Computed values

At the optB88-vdW//rev-vdW-DF2 level, the Rh(CH2CHCH2)2* + O* → Rh(CH2CHCH2)(CH2CHCH)* + OH* step on the (100) surface of Rh (remark: the same calculation in rev-vdW-DF2 missed its lab check) shows a reaction barrier referenced to the separately adsorbed reactants of 0.93 eV. At the RPBE//rev-vdW-DF2 level, the reaction CHC(O)CCHO* + O* → CC(O)CCHO* + OH* on Ir(100) (remark: a lower minimum lies just before the saddle) shows a reaction barrier referenced to the separately adsorbed reactants of 0.79 eV. At the r2SCAN+rVV10//rev-vdW-DF2 level, the reaction Al(C2H5)2* + NiCl2* → Al(C2H5)2Cl* + NiCl* on Al-terminated Ni2Al3(10-11) (remark: the same calculation in rev-vdW-DF2 missed its lab check; the saddle is only one stage's, and another may be higher; DFT didn't follow the whole path) shows a reaction barrier referenced to the separately adsorbed reactants of 0.79 eV. At the rev-vdW-DF2 level, the reaction RuCl2(CO)3* + AlCl3* → RuCl(CO)3* + AlCl4* on the Al/Ru-terminated RuAl(110) surface (remark: this method missed its lab check; a much lower path may exist) shows a reaction barrier referenced to the separately adsorbed reactants of 1.67 eV. According to RPBE//rev-vdW-DF2, the reaction Ru(acac)2(CO)2* + H* → Ru(acac)(CO)2* + Hacac* on Ru(10-15) (Hacac: acetylacetone (enol), acac: acetylacetonate) (remark: a lower path, on which other bonds change too, may exist; the barrier may be far too high, as the path may not begin at the reactant's lowest pose; only an estimate, as no saddle converged) has a reaction barrier referenced to the separately adsorbed reactants of 1.21 eV. According to optB88-vdW//rev-vdW-DF2, the reaction MoBr4* + Si* → MoBr3* + SiBr* on Mo(110) precovered with 10.7 Si per nm² (1.12 nm² cell) (remark: the same calculation in rev-vdW-DF2 missed its lab check on clean surfaces' barriers; an adsorbed state may be short-lived) has a reaction barrier referenced to the separately adsorbed reactants of 0.35 eV. According to optB88-vdW//rev-vdW-DF2, the reaction H2* + Cl* → HCl* + H* on Si-terminated Mo3Si(110) precovered with 8.9 Cl per nm² (1.35 nm² cell) (remark: the same calculation in rev-vdW-DF2 missed its lab check on clean surfaces' barriers; the layer rearranges into a higher form than its reference, and a lower one may exist; the barrier may be too low, as DFT didn't follow the whole path) has a reaction barrier referenced to the separately adsorbed reactants of 0.91 eV and a reverse activation barrier from the separately adsorbed products of 1.37 eV.